Simulation summary

When the recoil ejection of W from the surface of initially clean W(110) surface with O at a coverage of 10.6 × 10¹⁴ cm⁻² (out-of-plane outward kick to W, recoil energy 17.97 eV, surface bonds 10 W-W and 3 W-O, 1.16 Å below the highest atom, 0.85 nm² cell, T 0 K, one MD run) is calculated with r2SCAN molecular dynamics, the net upward shift of the tungsten atom 107.4 fs into the trajectory is 3.53 Å, the net upward shift of the tungsten atom 132.34 fs into the trajectory is 4.01 Å, the net upward shift of the tungsten atom 164.15 fs into the trajectory is 4.53 Å, the net upward shift of the tungsten atom 198.2 fs into the trajectory is 5.04 Å and the net upward shift of the tungsten atom 233.77 fs into the trajectory is 5.54 Å.